{"compound": "Mn3FeNi12", "space_group": "Cmmm", "system": "neutral Mn vacancy (site 1 of 2), 32-atom cell", "method": "r2SCAN meta-GGA", "density of states within about 0.4 eV of the Fermi energy [states/eV per atom]": 0.669, "spin polarisation near the Fermi level [%]": -44.41, "net spin magnetization integrated over the cell [Bohr magnetons]": 40, "maximum local spin moment [Bohr magnetons]": 3.667}
{"compound": "ZrSn4S4Se6", "space_group": "P3m1", "system": "neutral Zr antisite on the Sn site (ZrSn) (site 3 of 4), 45-atom host supercell", "method": "HSE06+D3(BJ)", "computed largest energy gap near the Fermi level [eV]": 1.074, "computed energy gap between occupied and unoccupied states [eV]": 1.074}
{"compound": "LaRhNiSnSb", "space_group": "P4/nmm", "system": "(100) surface, 8.8 Å film", "method": "r2SCAN meta-GGA", "surface energy σ [J/m²]": 1.07}
{"compound": "Pd6CuAs", "space_group": "C2/m", "system": "substitutional Au on the Cu site (AuCu), site fraction 1/4", "method": "r2SCAN meta-GGA", "a-axis length [angstrom]": 5.890, "unit-cell edge length b [angstrom]": 5.874, "c lattice constant [angstrom]": 7.426, "average distance from the dopant site to its 12 nearest neighbors [angstrom]": 2.774, "ΔV_atom/V_atom [%]": 1.736}
{"compound": "HgTeCl", "space_group": "P-1", "system": "sheet, 4 layers", "method": "DFT-LDA", "electron affinity χ [eV]": 4.88}
{"compound": "Bi2Sb2Se3Te3", "system": "neutral Sb-on-Te antisite (3-fold site) in a sheet, 20-atom cell, from the pure elements", "method": "r2SCAN meta-GGA", "remark": "doubtful: the cells may differ in a second way, such as a distortion that only some of them made, so their differences needn't come from the stated change", "defect formation energy [eV]": 1.05}
{"compound": "Cd4SnS4Se", "space_group": "R3m", "method": "PET-OMat-S (machine-learned potential)", "remark": "without LO-TO splitting", "maximum zone-center phonon frequency (no LO-TO splitting) [cm^-1]": 239}
{"compound": "Fe5Si", "space_group": "P-3m1", "system": "substitutional Al on the Si site (AlSi), site fraction 1/6", "method": "GGA-PBEsol", "net spin magnetization integrated over the cell [Bohr magnetons]": 57.57, "maximum local spin moment [Bohr magnetons]": 2.366}
{"compound": "RuNi5", "space_group": "Pmmn", "system": "(010) surface plane, 11.2 Å thin film", "method": "HSE06 hybrid DFT", "computed electronic band gap [eV]": 0.00}
{"compound": "Ti2Ru3Ga", "space_group": "P4/mmm", "system": "neutral Ti-site vacancy (VTi), 24-atom cell, chemical potentials of the pure elements", "method": "BEEF-vdW", "remark": "doubtful: it includes the strain energy of another functional's geometry", "defect formation energy [eV]": 4.54}
{"compound": "Co2Ni2GeSi3", "space_group": "Fmm2", "system": "(110) surface plane, 11.0 Å thin film", "method": "HISS", "computed electronic band gap [eV]": 0.00}
{"compound": "InAu2Sb", "space_group": "P-6m2", "system": "(11-20) surface, 4.3 Å film", "method": "HSE06 hybrid DFT", "remark": "doubtful", "E_vac − EF [eV]": 4.45}
{"compound": "YAuOSe", "space_group": "Cmme", "method": "GGA-PBEsol", "computed largest energy gap near the Fermi level [eV]": 0.432, "computed energy gap between occupied and unoccupied states [eV]": 0.432}
{"compound": "Na3LiB4C4", "space_group": "P-6m2", "method": "LAK", "remark": "doubtful: the cell and its end members may not have kept one structure", "ΔH_mix relative to NaBC (P-6m2) and LiBC (P-6m2) [meV per atom]": 22.21}
{"compound": "Sc2InAlN4", "space_group": "P4mm", "system": "(110) surface plane, 6.7 Å thin film", "method": "HSE06 hybrid DFT", "computed minimum vertical band gap [eV]": 2.490}
{"compound": "La2ScPd4Si3", "space_group": "P-4m2", "system": "neutral Pd-site vacancy (VPd) (site 3 of 3), 30-atom cell, chemical potentials of the pure elements", "method": "GGA-PBEsol", "defect formation energy [eV]": 2.15}
{"compound": "LiMgCl2Br", "space_group": "P21/m", "system": "(001) surface, 9.0 Å film", "method": "HSE06 hybrid DFT", "remark": "doubtful: two programs disagree under PBEsol", "minimum nearest-neighbour distance [angstrom]": 2.404}
{"compound": "Ba3CaSe4", "space_group": "Cmmm", "system": "substitutional Sb on the Se site (SbSe) (next to 5 Ba and 1 Ca), site fraction 1/16", "method": "WC", "net spin magnetization integrated over the cell [Bohr magnetons]": 1, "maximum local spin moment [Bohr magnetons]": 0.647}
{"compound": "Ti4Co7Ge6", "space_group": "Im-3m", "system": "substitutional Sn on the Co site (SnCo) (6-fold site), site fraction 1/14", "method": "DFT-LDA", "density of states within about 0.4 eV of the Fermi energy [states/eV per atom]": 0.928, "maximum local spin moment [Bohr magnetons]": 0.002}
{"compound": "MgAgCuIn", "space_group": "F-43m", "system": "(110) surface, 4.6 Å film", "method": "r2SCAN meta-GGA", "surface energy σ [J/m²]": 0.79}
{"compound": "SnGe2Si3N8", "space_group": "Imm2", "system": "neutral N-site vacancy (VN) (next to 2 Ge and 2 Si), 28-atom cell, chemical potentials of the pure elements", "method": "r2SCAN meta-GGA", "defect formation energy [eV]": 4.23}
{"compound": "ScInLa2Se6", "space_group": "Pm", "method": "MACE-MPA-0 (machine-learned potential)", "formation enthalpy [eV/atom]": -1.50}
{"compound": "RhMoO5", "space_group": "Pmma", "method": "PBEsol+DMFT", "maximum PM-phase persistent d-shell moment [Bohr magnetons]": 0.170, "maximum equal-time d-shell moment [Bohr magnetons]": 1.535, "effective mass enhancement": 1.138}
{"compound": "Cs2ThI6", "space_group": "P-3m1", "method": "CAM-B3LYP", "computed largest energy gap near the Fermi level [eV]": 6.898, "computed energy gap between occupied and unoccupied states [eV]": 6.898}